According to LAK on r2SCAN geometries, an O atom (bonded to 2 In, 1 Ga and 1 Zn at 1.86 to 2.42 Å) in amorphous InGaZnO4 quenched at 270 K/ps (defect-free, melt-quenched sample 7) (remark: such values missed their lab check; a learned potential made the glass) has a quadrupole coupling C_Q of ¹⁷O of 3.30 MHz.